DFT results

1. 4H-carborundum, interstitial H adjacent to vanadium on the Si site, lowest-energy configuration for each charge state: r2SCAN (remark: not checked against measurements) P_min (q = 0), lowest principal value of the elastic dipole tensor Pij (P > 0 for expansion) 6.2 eV, P2 (q = 0), elastic dipole tensor eigenvalue with P1 ≤ P2 ≤ P3 (positive for expansion) 13.6 eV, elastic dipole tensor, max. principal value (q = 0, > 0 for expansion) 13.9 eV
2. monoclinic hafnium(IV) oxide, Sn on the Hf site adjacent to Lu on the Hf site (Sn_{Hf}–Lu_{Hf}), lowest-energy configuration for each charge state: DD-r²SCAN (remark: the supercell may bias an open shell's anisotropy; not checked against measurements) lowest eigenvalue of the elastic dipole tensor in charge state +1, with the Fermi level at the VBM (positive for lattice expansion) 1.9 eV, intermediate principal value of the force dipole tensor (elastic dipole, positive for dilation of the crystal) in the +1 charge state, EF at the valence band top 14.0 eV, largest principal value of the elastic dipole tensor in charge state +1 with the Fermi level at the VBM (positive for lattice expansion) 16.2 eV
3. cubic indium monophosphide [F-43m], P-on-In antisite adjacent to C on the P site (P_{In}–C_{P}), lowest-energy configuration for each charge state: r2SCAN lowest eigenvalue of the elastic dipole tensor in charge state +1, with the Fermi level at the VBM (positive for lattice expansion) -19.3 eV, intermediate principal value of the force dipole tensor (elastic dipole, positive for dilation of the crystal) in the +1 charge state, EF at the valence band top -16.6 eV, largest principal value of the elastic dipole tensor in charge state +1 with the Fermi level at the VBM (positive for lattice expansion) -16.6 eV
4. alpha-Al2O3 [R-3c], Y on Al's site next to Y on Al's site, in its lowest form at each charge: r2SCAN (remark: the supercell may bias an open shell's anisotropy; not checked against measurements) lowest eigenvalue of the elastic dipole tensor in charge state +1, with the Fermi level at the VBM (positive for lattice expansion) 31.1 eV, intermediate principal value of the force dipole tensor (elastic dipole, positive for dilation of the crystal) in the +1 charge state, EF at the valence band top 44.1 eV, largest principal value of the elastic dipole tensor in charge state +1 with the Fermi level at the VBM (positive for lattice expansion) 48.2 eV
5. sphalerite zinc telluride, Ni on the Zn site (Ni_{Zn}), lowest-energy configuration for each charge state: DD-r²SCAN (remark: not checked against measurements) P_min (q = 0), lowest principal value of the elastic dipole tensor Pij (P > 0 for expansion) -2.0 eV, P2 (q = 0), elastic dipole tensor eigenvalue with P1 ≤ P2 ≤ P3 (positive for expansion) -2.0 eV, elastic dipole tensor, max. principal value (q = 0, > 0 for expansion) 0.7 eV
6. alpha-quartz silicon(IV) oxide, Zr on the Si site adjacent to F on the O site (Zr_{Si}–F_{O}), lowest-energy configuration for each charge state: r2SCAN (remark: not checked against measurements) lowest eigenvalue of the elastic dipole tensor in charge state -1, with the Fermi level at the VBM (positive for lattice expansion) 2.2 eV, intermediate principal value of the force dipole tensor (elastic dipole, positive for dilation of the crystal) in the -1 charge state, EF at the valence band top 5.4 eV, largest principal value of the elastic dipole tensor in charge state -1 with the Fermi level at the VBM (positive for lattice expansion) 14.3 eV
7. β-Ga2O3 [C2/m], Fe on Ga's site next to Si on Ga's site, in its lowest form at each charge: r2SCAN (remark: the supercell may bias an open shell's anisotropy; not checked against measurements) P_min (q = 0), lowest principal value of the elastic dipole tensor Pij (P > 0 for expansion) -2.5 eV, P2 (q = 0), elastic dipole tensor eigenvalue with P1 ≤ P2 ≤ P3 (positive for expansion) 0.5 eV, elastic dipole tensor, max. principal value (q = 0, > 0 for expansion) 2.0 eV
8. cubic Y2O3 [Ia-3], Ca on Y's site next to Si on Y's site, in its lowest form at each charge: r2SCAN (remark: the pair may not be bound; not checked against measurements) lowest eigenvalue of the elastic dipole tensor in charge state -2, with the Fermi level at the VBM (positive for lattice expansion) -3.2 eV, intermediate principal value of the force dipole tensor (elastic dipole, positive for dilation of the crystal) in the -2 charge state, EF at the valence band top -1.3 eV, largest principal value of the elastic dipole tensor in charge state -2 with the Fermi level at the VBM (positive for lattice expansion) 14.0 eV
9. baddeleyite (zirconium(IV) oxide), Ta on the Zr site adjacent to Sr on the Zr site (Ta_{Zr}–Sr_{Zr}), lowest-energy configuration for each charge state: r2SCAN (remark: the supercell may bias an open shell's anisotropy; not checked against measurements) lowest eigenvalue of the elastic dipole tensor in charge state -2, with the Fermi level at the VBM (positive for lattice expansion) 6.9 eV, intermediate principal value of the force dipole tensor (elastic dipole, positive for dilation of the crystal) in the -2 charge state, EF at the valence band top 12.2 eV, largest principal value of the elastic dipole tensor in charge state -2 with the Fermi level at the VBM (positive for lattice expansion) 20.3 eV
10. α-gallium mononitride, Mn on the Ga site adjacent to Ge on the Ga site (Mn_{Ga}–Ge_{Ga}), lowest-energy configuration for each charge state: DD-r²SCAN (remark: not checked against measurements) P_min (q = 0), lowest principal value of the elastic dipole tensor Pij (P > 0 for expansion) 3.4 eV, P2 (q = 0), elastic dipole tensor eigenvalue with P1 ≤ P2 ≤ P3 (positive for expansion) 3.7 eV, elastic dipole tensor, max. principal value (q = 0, > 0 for expansion) 4.9 eV
11. CuAu-I ordered InGaAs2 [P-4m2], Au on Ga's site, an ordered alloy, in its lowest form at each charge: r2SCAN (remark: the spin is unsure; not checked against measurements) P_min (q = 0), lowest principal value of the elastic dipole tensor Pij (P > 0 for expansion) -4.9 eV, P2 (q = 0), elastic dipole tensor eigenvalue with P1 ≤ P2 ≤ P3 (positive for expansion) 3.9 eV, elastic dipole tensor, max. principal value (q = 0, > 0 for expansion) 3.9 eV
12. Pt [Fm-3m], Zn on Pt's site next to a vacancy of Pt, in the lowest form on its migration path: PBEsol (remark: a rival form or path lies close; this method missed its lab check) minimum principal component of the elastic dipole tensor (positive = expansive) -15.5 eV, median of the three elastic dipole tensor eigenvalues (positive when the crystal tends to expand) -15.3 eV, largest principal value of the elastic dipole tensor (positive for lattice expansion) -15.3 eV
13. beta-trisilicon tetranitride, Hf on the Si site adjacent to B on the Si site (Hf_{Si}–B_{Si}), lowest-energy configuration for each charge state: DD-r²SCAN (remark: the supercell may bias an open shell's anisotropy; not checked against measurements) P_min (q = 0), lowest principal value of the elastic dipole tensor Pij (P > 0 for expansion) 1.2 eV, P2 (q = 0), elastic dipole tensor eigenvalue with P1 ≤ P2 ≤ P3 (positive for expansion) 5.4 eV, elastic dipole tensor, max. principal value (q = 0, > 0 for expansion) 15.6 eV
14. wurtzite aluminium nitride [P63mc], Li on the Al site adjacent to Ca on the Al site (Li_{Al}–Ca_{Al}), lowest-energy configuration for each charge state: HSE06 (remark: not checked against measurements) P_min (q = 0), lowest principal value of the elastic dipole tensor Pij (P > 0 for expansion) 8.4 eV, P2 (q = 0), elastic dipole tensor eigenvalue with P1 ≤ P2 ≤ P3 (positive for expansion) 19.3 eV, elastic dipole tensor, max. principal value (q = 0, > 0 for expansion) 27.3 eV
15. diamond-cubic Ge [Fd-3m], vacancy of Ge next to interstitial F, in its lowest form at each charge: DD-r²SCAN (remark: the spin is unsure) lowest eigenvalue of the elastic dipole tensor in charge state -1, with the Fermi level at the VBM (positive for lattice expansion) -5.7 eV, intermediate principal value of the force dipole tensor (elastic dipole, positive for dilation of the crystal) in the -1 charge state, EF at the valence band top -3.1 eV, largest principal value of the elastic dipole tensor in charge state -1 with the Fermi level at the VBM (positive for lattice expansion) 6.1 eV
16. ordered Hf0.5Zr0.5O2 [Pc], Sc on the Hf site adjacent to F on the O site (Sc_{Hf}–F_{O}), ordered phase of the alloy, minimum-energy defect configuration at each q: HSEsol (remark: the supercell may bias an open shell's anisotropy; not checked against measurements) lowest eigenvalue of the elastic dipole tensor in charge state -1, with the Fermi level at the VBM (positive for lattice expansion) -0.4 eV, intermediate principal value of the force dipole tensor (elastic dipole, positive for dilation of the crystal) in the -1 charge state, EF at the valence band top 6.9 eV, largest principal value of the elastic dipole tensor in charge state -1 with the Fermi level at the VBM (positive for lattice expansion) 7.3 eV
17. zinc blende gallium monoarsenide, Te on the As site adjacent to a Ga-on-As antisite (Te_{As}–Ga_{As}), lowest-energy configuration for each charge state: HSE06 (remark: the spin is unsure) lowest eigenvalue of the elastic dipole tensor in charge state +1, with the Fermi level at the VBM (positive for lattice expansion) 4.2 eV, intermediate principal value of the force dipole tensor (elastic dipole, positive for dilation of the crystal) in the +1 charge state, EF at the valence band top 12.4 eV, largest principal value of the elastic dipole tensor in charge state +1 with the Fermi level at the VBM (positive for lattice expansion) 13.0 eV
18. elemental silicon-I, substitutional Pt atom adjacent to a substitutional Ga atom (Pt_{Si}–Ga_{Si}), lowest-energy configuration for each charge state: r2SCAN lowest eigenvalue of the elastic dipole tensor in charge state +1, with the Fermi level at the VBM (positive for lattice expansion) 0.0 eV, intermediate principal value of the force dipole tensor (elastic dipole, positive for dilation of the crystal) in the +1 charge state, EF at the valence band top 1.5 eV, largest principal value of the elastic dipole tensor in charge state +1 with the Fermi level at the VBM (positive for lattice expansion) 1.5 eV
19. zincite (zinc monoxide), vacancy on the Zn sublattice adjacent to Ga on the Zn site (V_{Zn}–Ga_{Zn}), lowest-energy configuration for each charge state: HSEsol (remark: not checked against measurements) lowest eigenvalue of the elastic dipole tensor in charge state -1, with the Fermi level at the VBM (positive for lattice expansion) -0.6 eV, intermediate principal value of the force dipole tensor (elastic dipole, positive for dilation of the crystal) in the -1 charge state, EF at the valence band top 0.5 eV, largest principal value of the elastic dipole tensor in charge state -1 with the Fermi level at the VBM (positive for lattice expansion) 0.7 eV
20. zinc-blende AlAs [F-43m], vacancy of Al next to interstitial H, in its lowest form at each charge: DD-r²SCAN (remark: not checked against measurements) lowest eigenvalue of the elastic dipole tensor in charge state -1, with the Fermi level at the VBM (positive for lattice expansion) -4.1 eV, intermediate principal value of the force dipole tensor (elastic dipole, positive for dilation of the crystal) in the -1 charge state, EF at the valence band top -0.7 eV, largest principal value of the elastic dipole tensor in charge state -1 with the Fermi level at the VBM (positive for lattice expansion) 1.0 eV
21. rutile tin(IV) oxide, interstitial Ca (Ca_{i}), in the lowest-lying minimum on its diffusion path: PBEsol (remark: not checked against measurements) lowest eigenvalue of the elastic dipole tensor in charge state +2, with the Fermi level at the VBM (positive for lattice expansion) 10.3 eV, intermediate principal value of the force dipole tensor (elastic dipole, positive for dilation of the crystal) in the +2 charge state, EF at the valence band top 16.6 eV, largest principal value of the elastic dipole tensor in charge state +2 with the Fermi level at the VBM (positive for lattice expansion) 24.1 eV
22. zinc blende boron monoarsenide, interstitial Co (Co_{i}), in the lowest-lying minimum on its diffusion path: DD-r²SCAN (remark: not checked against measurements) P_min (q = 0), lowest principal value of the elastic dipole tensor Pij (P > 0 for expansion) 6.4 eV, P2 (q = 0), elastic dipole tensor eigenvalue with P1 ≤ P2 ≤ P3 (positive for expansion) 7.5 eV, elastic dipole tensor, max. principal value (q = 0, > 0 for expansion) 7.5 eV
23. Nb [Im-3m], Ta on Nb's site next to a vacancy of Nb, in the lowest form on its migration path: r2SCAN (remark: the same calculation in PBEsol missed its lab check) minimum principal component of the elastic dipole tensor (positive = expansive) -9.1 eV, median of the three elastic dipole tensor eigenvalues (positive when the crystal tends to expand) -8.3 eV, largest principal value of the elastic dipole tensor (positive for lattice expansion) -7.9 eV
24. 3C-gallium monophosphide, Zn on the Ga site adjacent to Cd on the Ga site (Zn_{Ga}–Cd_{Ga}), lowest-energy configuration for each charge state: r2SCAN (remark: not checked against measurements) lowest eigenvalue of the elastic dipole tensor in charge state -1, with the Fermi level at the VBM (positive for lattice expansion) -0.4 eV, intermediate principal value of the force dipole tensor (elastic dipole, positive for dilation of the crystal) in the -1 charge state, EF at the valence band top 6.2 eV, largest principal value of the elastic dipole tensor in charge state -1 with the Fermi level at the VBM (positive for lattice expansion) 6.9 eV